Calculated properties

1. BaCoV3O8 in R-3m: DFT-r2SCAN magnetic moment 0.46 μB per atom
2. elpasolite Cs2LiLaI6: PBE0@PBE calculated minimum direct band gap 5.068 eV
3. tetragonal HfZrB2 in P4/mmm: DFT-PBE bulk modulus B 168 GPa
4. phenacite-type Ge3N4: PBE0@PBE calculated minimum direct band gap 3.881 eV
5. Al2TaNbO8 in Cm, -1.5% biaxial strain in the (001) plane: WC hole effective mass (harmonic mean over directions) 2.563 m0, strain energy 6.601 meV per atom, average in-plane normal stress (+ tensile, − compressive) -6.107 GPa
6. hexagonal Hf9Mn4Fe in P63/mmc: DFT-PBE volume per atom 17.8 Å^3/atom
7. orthorhombic CrB4 in Immm, +3% biaxial (010) strain at constant perpendicular cell length: optB86b-vdW electronic density of states near the Fermi level (within about 0.2 eV) 0.123 states/eV per atom
8. Sn6C5Ge in Pmm2: PET-OMAD-S (machine-learned potential) Debye temperature (elastic) 397.1 K
9. SnPtSe4, isolated sheet: optB88-vdW frequency of the lowest Γ-point optical mode (negative values denote imaginary frequencies) 77.95 cm⁻¹
10. cassiterite (SnO2): AM05 bulk modulus B 180 GPa; vs lab value: bulk modulus 218 GPa (rutile, K' assumed 7)
11. rhombohedral InGa2AlO6 in R3, +1.5% strain applied along the [0001] axis: DFT-r2SCAN hole effective mass (harmonic mean over directions) 1.583 m0
12. tetragonal BaZrO2Se in P4/mmm: WC calculated Eg 1.61 eV
13. LaYS3 in P3m1, +3.6% uniaxial strain along [0001]: DFT-PBE avg. transverse strain εT -1.087 %
14. monoclinic Cs2VW3O12 in Cm: PBE+U formation enthalpy -2.36 eV atom⁻¹
15. rhombohedral Li6MoO6 in R-3: DFT-PBE frequency of the lowest Γ-point optical mode (negative values denote imaginary frequencies) 161.6 cm⁻¹, average electronic part of the relative permittivity 4.062, zero-frequency electronic refractive index (directional average) 2.015, birefringence (ne − no) 0.096
16. tetragonal Pt6AgIn in P4/mmm, under biaxial strain of -2% in the (110) plane: DFT-r2SCAN volume per atom 15.8 Å^3/atom
17. rhombohedral CSi9 in R3m: GFN1-xTB (tight binding) volume per atom 19.8 Å^3/atom
18. tetragonal TiNb3CN3 in P4/mmm: LAK (remark: doubtful: the k-mesh, or the interpolation on it, may be too coarse) electronic density of states near the Fermi level (within about 0.2 eV) 0.485 states/eV per atom
19. Mo2Cr in P-3m1: DFT-r2SCAN (remark: doubtful) Fermi velocity averaged over the Fermi surface 5.189 10⁵ m/s
20. TaVN2 in Pmm2: DFT-PBEsol formation enthalpy -1.32 eV atom⁻¹
21. orthorhombic H2Hg2SiO5 in Imm2: MACE-MPA-0 (machine-learned potential) (remark: doubtful: it relaxed to a cell whose proportions differ from the given one's by over 8%) formation enthalpy -1.35 eV atom⁻¹
22. cubic Si7C in P-43m, under biaxial strain of -3% in the (001) plane: DFT (LDA) volume per atom 16.3 Å^3/atom
23. cubic Mn4Al13Ge4 in F-43m: DFT-PBE volume per atom 15.7 Å^3/atom
24. monoclinic AlSb in Cm, starting from the monoclinic Cm structure: DFT-r2SCAN electronic density of states near the Fermi level (within about 0.2 eV) 0.432 states/eV per atom